{"formula": "rhombohedral MgCN₂", "sg": "R3̄m", "xc": "DFT (PBEsol)", "softest optical mode frequency at q = 0 (negative if unstable) [cm^-1]": 255.1}
{"formula": "Ag2O3", "sg": "Fdd2", "xc": "SevenNet-l3i5+D3(BJ) (machine-learned potential)", "softest optical mode frequency at q = 0 (negative if unstable) [cm^-1]": 91.95}
{"formula": "triclinic MgBiSbF₁₂", "sg": "P1", "case": "biaxial ε∥ = +1.5%, (001) plane", "xc": "rVV10", "softest optical mode frequency at q = 0 (negative if unstable) [cm^-1]": 68.58}
{"formula": "Ti2Hg", "sg": "I4/mmm", "xc": "DFT (r2SCAN)", "softest optical mode frequency at q = 0 (negative if unstable) [cm^-1]": 94.31}
{"formula": "Ni3In", "sg": "P63/mmc", "case": "-2.4% uniaxial strain along [1-100], other dimensions held", "xc": "DFT (PBEsol)", "softest optical mode frequency at q = 0 (negative if unstable) [cm^-1]": 90.10}
{"formula": "trigonal BiTeF", "sg": "P3m1", "case": "ε = +1.6% along [112̄0], all other strain components zero", "xc": "r²SCAN+D3(BJ)", "softest optical mode frequency at q = 0 (negative if unstable) [cm^-1]": 61.85}
{"formula": "trigonal AgAlS₂", "sg": "P3m1", "xc": "DFT (PBEsol)", "softest optical mode frequency at q = 0 (negative if unstable) [cm^-1]": 48.12, "orientationally averaged electronic relative permittivity εr,∞": 8.032, "long-wavelength refractive index n∞ averaged over polarisation directions": 2.834, "birefringence (ne − no)": 0.179, "experiment": "AgAlS2 (chalcopyrite, I-42d): refractive index = 2.3"}
{"formula": "tetragonal HfAlC₂", "sg": "P4/mmm", "case": "under uniaxial strain of -2.4% in the [001] direction", "xc": "HISS", "softest optical mode frequency at q = 0 (negative if unstable) [cm^-1]": 199.8}